Simulation summary

| formula | symmetry | case | functional | remark | result |
|---|---|---|---|---|---|
| gaseous MoBr5⁺ | - | singlet, cation of: molybdenum pentabromide | r2SCAN-D4//ωB97X-D3(BJ) | a ground state's spin is unsure | singlet–triplet splitting ΔEST (triplet minus singlet, no ZPE) 0.47 eV |
| gaseous RuH2(PF3)2⁻ | - | doublet, anion of: dihydridobis(trifluorophosphine)ruthenium | ωB97X-D3(BJ) | - | zero-point vibrational energy (ZPVE) 0.919 eV |
| the reaction CHCHCH* → C2H2* + CH* on Al/Co-terminated CoAl(110) | - | - | r2SCAN+rVV10//rev-vdW-DF2 | the same calculation in rev-vdW-DF2 missed its lab check; the slab's lower magnetic state isn't used | forward barrier Ea,fwd, referenced to the adsorbed reactant 0.29 eV |
| monoclinic HfO2 | P21/c | Sr on Hf's site, net spin 2 μB at charge +2 and 1 μB at charge +1, in a metastable form at charge +2 | DD-r2SCAN | the host also self-traps holes; from an extrapolated curve; such barriers missed their lab check, and real ones can be far lower | classical hole capture barrier at charge +1 from the configuration coordinate diagram 0.05 eV; ΔEb for h⁺ capture (Marcus), initial charge state +1 0.06 eV |